Computed values

Cd3STe2 [P3m1], (11-20) slab, 4.4 Å thin film by DFT (r2SCAN) => ionization potential (IP) 5.8 eV
YPd2Sb [P63/mmc], (10-10) surface, 11.7 Å film by DFT (r2SCAN) => specific surface energy 1.4 J/m^2